Calculated properties

Crystal, Case, Functional, Remark, E_seg relative to a substitutional site in bulk Cu (negative if bound) [eV]
Hf impurity at the Σ5 (310)[001] symmetric tilt grain boundary in face-centered cubic Cu, "replacing copper 3.3 Å from the grain-boundary plane, one solute atom for every 0.81 nm²", DFT (r2SCAN), this method missed its lab check, 0.00